With DFT-PBEsol, we obtain for Li2H in P-3m1 a ΔE$_f$ of -0.3 eV atom⁻¹.

With DFT (LDA), we obtain for CeLaTa$_2$Te$_2$ in P4mm a calculated electronic band gap of 0.0 eV.